Simulation summary

We ran PBEsol on Mn diffusion along the Σ11 [11̄0] symmetric tilt boundary with a (113) boundary plane in fcc Ir (remark: the same calculation in r2SCAN missed its lab check) and found that its relative energy of substitutional Mn, referenced to the most stable Mn state there is 0.00 eV and its energy of substitutional Mn paired with an Ir-site vacancy, relative to the lowest-energy Mn state there is 1.71 eV.